{"compound": "regular Si-O bond near the boundary between an amorphous SiO2 layer and its amorphous InGaZnO4 underlayer (model 2)", "system": "2.1 Å into the amorphous SiO2 from interface 1, total charge 0, reaction: Si-O + HF → Si-F + H-O", "method": "r²SCAN + harmonic transition-state theory", "remark": "one path at one site in one model; may include a change elsewhere in the stack; only H's modes are counted, with one too many at the saddle; no tunnelling; not checked against measurements", "kinetic isotope effect on the forward rate, hydrogen over deuterium (at 125 °C)": 1.6, "kinetic isotope effect on the forward rate, hydrogen over deuterium (at 400 °C)": 1.4, "kinetic isotope effect on the reverse rate, hydrogen over deuterium (at 125 °C)": 1.8, "kinetic isotope effect on the reverse rate, hydrogen over deuterium (at 400 °C)": 1.4}
{"compound": "Si dangling bond (three C back bonds) near the interface of SiO2 with the polar faces of 4H-SiC", "system": "0.8 Å into the 4H-SiC from interface 1, the Si face, (0001), of 4H-SiC against SiO2, total charge 0, reaction: Si• + HCl → Si-Cl + H", "method": "r²SCAN + harmonic transition-state theory", "remark": "one path at one site in one model; the released atom ends up bonded, not free; the reactants have a lower arrangement; only H's modes are counted, with one too many at the saddle; no tunnelling; not checked against measurements", "kinetic isotope effect on the forward rate, hydrogen over deuterium (at 125 °C)": 2.5, "kinetic isotope effect on the forward rate, hydrogen over deuterium (at 400 °C)": 1.5}